wurtzite ZnSe (P63mc, No. 186), (0001) in-plane biaxial strain of +1.5%, no out-of-plane cell relaxation; GGA-PBEsol; min. optical phonon freq. at Γ (imag. as negative): 52.35 cm^-1
AuInSeTe (P3m1, No. 156), 2 GPa; SevenNet-l3i5 (machine-learned potential); mean atomic volume: 30.5 A^3/atom